ZnAg3YLa (Cm), -2% (100) biaxial strain
functional: SevenNet-l3i5 (machine-learned potential)
mean atomic volume: 23 Å³ per atom

Pb3As2O8 (C2/m), on the lattice of Pb3P2O8
functional: HSE06+BSE
n(589 nm) with excitonic effects: 2.394
measured: unstrained Pb3As2O8 (P21/c): refractive index = 2.14 (at 589 nm)

CaIn2Te4 (I422), -4.5% biaxial strain in the (001) plane, other dimensions held
functional: HSE06
computed lowest direct bandgap: 1.538 eV
hole conductivity effective mass (directional harmonic mean): 0.397 m0
E(ε) − E(0): 28.87 meV/atom
mean in-plane stress (negative in compression): -3.364 GPa

C22H12S4 (P-1)
functional: HSE06+D3(BJ)
remark: doubtful: the cell isn't fully relaxed
computed lowest direct bandgap: 2.372 eV